Computed values

We ran RPA@r²SCAN on ordered Ba₀.₇₅Ca₀.₂₅S (space group P4/mmm) and found that its ΔE_f is -2.44 eV/atom.

We ran PBEsol on BaFe₂SbAs (space group I4mm) and found that its ΔE_f is -0.42 eV/atom.